At the r²SCAN level, Pt<sub>6</sub>CoFe<sub>2</sub> in Fmmm, No. 69 shows a worst-axis ρ<sub>0λ</sub> of 14.5 ×10⁻¹⁶ Ω m² and a current spin polarisation P of 40 %. At the r²SCAN level, V<sub>5</sub>Si<sub>3</sub>B in P6<sub>3</sub>/mcm, No. 193 shows a silicon electric field gradient (V<sub>zz</sub>) of -3.56 ×10²¹ V/m², an EFG asymmetry parameter η at the Si site of 0.85, a boron electric field gradient (V<sub>zz</sub>) of 0.67 ×10²¹ V/m², an EFG asymmetry parameter η at the B site of 0.00, a magnitude of the B quadrupole coupling constant of 0.655 MHz and a frequency of the uppermost B NQR line of 0.328 MHz. According to r2SCAN+rVV10, SnAg<sub>4</sub>Ba<sub>2</sub>Sb<sub>3</sub> in P-4m2, No. 115 has a mean atomic volume of 26.6 A^3/atom. According to r2SCAN + spin-orbit coupling, HfAuGa in F-43m has a spin-orbit splitting energy Δ<sub>0</sub> of the valence band of 0.55 eV, a valence-band spin-splitting energy of 46 meV, a conduction-band spin splitting of 0.00 meV and a spin-splitting coefficient α<sub>CB</sub> of 0.11 eV Å.